First-principles data

Task: estimate the B3LYP-D4/C-PCM with no outer waters result for aqueous-phase [Bi(NO3)(OH)(H2O)5]+ (distorted pentagonal bipyramidal, singlet, ligand bound by 1 O; ligand, in any protonation state: nitrate).
Answer: r(Bi–O_lig) 2.971 Å, r(Bi-OH) 2.122 Å, shortest bismuth–water bond length 2.471 Å and longest Bi–OH2 bond length 2.555 Å